Calculated properties

## InAlO3 in P63/mmc, neutral Al interstitial, 30-atom cell
DFT (PBEsol) results
largest displacement magnitude among host-lattice atoms: 0.883 angstrom